First-principles data

Q: What does PBEsol+SOC give for Ca2CrO4 [I4/mmm]?
A: The magnetic moment is 0.3 μB per atom.

Q: What does WC give for ZrTiSi [I4/mmm]?
A: The computed band gap is 0.0 eV.

Task: estimate the PET-OMat-S (machine-learned potential) result for Al6GaBN8 [#156].
Answer: bulk modulus 196 GPa

Q: What does HSE give for intermetallic Pd3Sn [#225]?
A: The formation energy is -0.6 eV per atom.

Task: estimate the MS1 result for intermetallic AlTa3 [#71].
Answer: density of states within about 0.2 eV of the Fermi level 0.863 states/eV per atom and mean Fermi velocity 3.485 10⁵ m/s

Task: estimate the HISS result for intermetallic V2CrTi [#123].
Answer: computed band gap 0.0 eV

Task: estimate the HSE result for titanium hafnium oxide (Ti2Hf2O7) [#12].
Answer: largest spin moment on one atom 0.900 μB

Task: estimate the BEEF-vdW result for hafnium zirconium vanadium telluride (HfZrVTe6) [#8].
Answer: magnetic moment 0.2 μB per atom

Q: What does HSE06+D3 give for PbRuO3 [P21/m] (at 2 GPa)?
A: The computed band gap is 1.0 eV.

Task: estimate the r²SCAN result for TaZrSrBaO6 [#129] (+2.25% shear strain between [001] and [110]) (remark: doubtful: the cell may not be fully relaxed).
Answer: shortest distance from Ba to its first shell of neighbours 2.902 Å

Q: What does HSE give for cadmium mercury sulfide (CdHgS2) [#160] (+1.5% biaxial strain in the (10-10) plane, other dimensions held)?
A: The mean distance to the nearest neighbour is 2.577 Å, the shortest distance from S to its first shell of neighbours is 2.570 Å and the longest distance from S to its first shell of neighbours is 2.589 Å.

Task: estimate the MS-PBEl result for chalcopyrite CuBSe2.
Answer: hole mass (harmonic mean over directions) 0.447 m_e